DFT results

At the RPBE//rev-vdW-DF2 level, P-P bond scission in adsorbed P2 to give 2 P* on Mo(110) (remark: no saddle was found on the path) shows a barrier along the proposed path, relative to the adsorbed reactant of 0.00 eV.
At the optB88-vdW//rev-vdW-DF2 level, cyclo[CCCCHCHCH]_ad → CCHCHCHCC_ad on the (10-15) surface of Ru (remark: the same calculation in rev-vdW-DF2 missed its lab check; no saddle, as the path falls straight to the products) shows a barrier along the proposed path, relative to the adsorbed reactant of 0.48 eV.